crystal & symmetry & theory & result \\
\hline
YbBeF4 & P21/c & DFT (r2SCAN) & Be-site V$_{zz}$ -0.077 ×10²¹ V/m²; EFG asymmetry (Be) 0.97; abs(C$_Q$) for Be 0.099 MHz; highest Be NQR frequency 0.057 MHz \\
GaSn2Ge & I-42d & DFT (r2SCAN) & Ga-site V$_{zz}$ 1.79 ×10²¹ V/m²; EFG asymmetry (Ga) 0.00; abs(C$_Q$) for Ga 7.41 MHz; highest Ga NQR frequency 3.71 MHz; Sn-site V$_{zz}$ 4.53 ×10²¹ V/m²; EFG asymmetry (Sn) 0.44 \\
InV$_6$Se$_8$ & P-1 & DFT (r2SCAN) & In-site V$_{zz}$ 1.80 ×10²¹ V/m²; EFG asymmetry (In) 0.50; abs(C$_Q$) for In 33.6 MHz; highest In NQR frequency 5.49 MHz \\
CoCrSrP2 & I-4m2 & DFT (r2SCAN) & Sr-site V$_{zz}$ -3.26 ×10²¹ V/m²; EFG asymmetry (Sr) 0.00; abs(C$_Q$) for Sr 24.1 MHz; highest Sr NQR frequency 4.01 MHz; Cr-site V$_{zz}$ 2.61 ×10²¹ V/m²; EFG asymmetry (Cr) 0.00 \\